First-principles data

| formula | symmetry | system | method | remark | result |
|---|---|---|---|---|---|
| HfSiCSn | P3m1, No. 156 | - | r²SCAN | - | formation energy 0.5 eV per atom |
| Sc₂NiAl | P4/mmm, No. 123 | - | LDA | - | volume 16 Å³ per atom |
| CsLuCdBr₆ | P312, No. 149 | - | MACE-MPA-0 (machine-learned potential) | - | shear modulus (Hill average) 5.17 GPa; Young's modulus (Hill average) 13.47 GPa; elastic constant C11 22.39 GPa; elastic constant C12 9.28 GPa; elastic constant C13 7.42 GPa; elastic constant C33 13.22 GPa |
| ordered Ba₁.₅Ca₁.₅SrTa₂O₉ | P-6, No. 174 | - | r²SCAN | - | mean electronic relative permittivity 3.563; long-wavelength refractive index (mean over directions) 1.887; birefringence (extraordinary less ordinary index) -0.109 |
| Ba₄N₂HBr | R-3m, No. 166 | - | vdW-DF3-opt2 | doubtful: it includes the strain energy of another functional's geometry | formation energy -1.1 eV per atom |
| ZnBiI | Cmcm, No. 63 | - | revM11 | doubtful | computed band gap 5.0 eV |
| Hf₃Ge₃N₈ | R-3m, No. 166 | biaxially strained by +3% in the (11-20) plane | PBE0 | - | computed band gap 2.9 eV |
| NaAuBaSe₂ | P2/c, No. 13 | with the lattice vectors of NaAuPbSe₂ | GGA-PBEsol | - | static dielectric constant 11 |
| ordered Ti₀.₅Zr₀.₅VN₂ | P3m1, No. 156 | - | HSE | - | computed band gap 0.0 eV |
| Ta₄RhAu₃ | I4/mmm, No. 139 | - | PBEsol+SOC | - | density of states within about 0.2 eV of the Fermi level 0.608 states/eV per atom |
| CdNbPt₂ | P4/mmm, No. 123 | - | PET-OMAD-S (machine-learned potential) | - | shear modulus (Hill average) 60.67 GPa; Young's modulus (Hill average) 162.0 GPa; elastic constant C11 244.8 GPa; elastic constant C12 103.8 GPa; elastic constant C13 137.7 GPa; elastic constant C33 227.4 GPa |
| ordered Mg₀.₅Cd₀.₂₅Zn₀.₂₅O | P-4m2, No. 115 | ε_[001] = +0.5%, uniaxial | GGA-PBEsol | - | static dielectric constant 8 |
| Au | - | under uniaxial strain of +1.5% in the [111] direction, other dimensions fixed | GGA-PBEsol | - | resistivity times mean free path, ρλ (in the basal plane) 8.382 10⁻¹⁶ Ω m²; resistivity times mean free path, ρλ (along c) 8.516 10⁻¹⁶ Ω m²; energy relative to the unstrained cell 2.040 meV/atom; uniaxial stress, positive in tension 2.737 GPa |
| AlB₄N₃P₂ | R3m, No. 160 | - | PET-OMAD-S (machine-learned potential) | - | formation energy -0.6 eV per atom |
| ScAl₄P₅ | I-4, No. 82 | - | r²SCAN | doubtful | hole mass (harmonic mean over directions) 0.738 m_e |
| Ba₂AgN | R3m, No. 160 | - | PET-MAD-S 1.6+D3(BJ) (machine-learned potential) | - | lowest optical phonon at the zone centre (negative if imaginary) 41.92 cm⁻¹ |
| PdIn2F6 | Fm-3m | - | r²SCAN | - | mean electron effective mass 1.71 electron masses |
| ZrHfRu2 | P4/mmm | - | r²SCAN | - | formation energy -0.8 eV per atom |
| CaLaPdCu | F-43m, No. 216 | - | LDA | - | density of states within about 0.2 eV of the Fermi level 0.631 states/eV per atom; mean Fermi velocity 5.022 10⁵ m/s |
| Rb₂SnHg₂Te₄ | C2/m, No. 12 | - | GGA-PBEsol | - | volume 35 Å³ per atom |
| Sn5S2Se3 | I4/mmm | - | MACE-MPA-0 (machine-learned potential) | - | formation energy -0.4 eV per atom |
| AlW₂C₂ | Immm, No. 71 | - | SevenNet-l3i5 (machine-learned potential) | doubtful: it relaxed to a cell whose proportions differ from the given one's by over 8% | shear modulus (Hill average) 71.49 GPa; Young's modulus (Hill average) 195.5 GPa; Poisson's ratio (Hill average) 0.368; longitudinal speed of sound in a polycrystal 5.371 km/s; transverse speed of sound in a polycrystal 2.458 km/s; elastic Debye temperature 362.7 K |
| Sr2BiI | R-3m | on the lattice of Ca2BiI | SCAN0 | - | computed smallest direct gap 2.348 eV |
| AlW₃ | P4/mmm, No. 123 | - | PET-MAD-S 1.6 (machine-learned potential) | - | volume 15 Å³ per atom |